Q: What does HISS give for a Se vacancy with added Cl near the interface of amorphous HfO2 on monolayer WSe2 (1.6 Å into the monolayer WSe2 from interface 1) (remark: one site in one model; shallow levels aren't counted; its depth differs with its charge)?
A: The charge state of lowest formation energy for E$_F$ at the WSe$_2$ monolayer VBM is 1 e and the charge state with the lowest formation energy for E$_F$ at the CBM of ML WSe$_2$ is -2 e.